crystal; symmetry; case; method; result
W4Se5Te3; P3m1; -; r2SCAN+rVV10+SOC; directional harmonic mean hole mass ⟨1/mh*⟩⁻¹ 0.656 m₀
Rb2LiIrI6; P-3m1; -; HSE06; volume per atom 40 A^3/atom
GaAsSSe3; P1; on the lattice of InAsSSe3; r2SCAN; calculated E_gap 1.5 eV
Ba2CaO3; Immm; -; rigid-ion Morse (force field); volume per atom 18 A^3/atom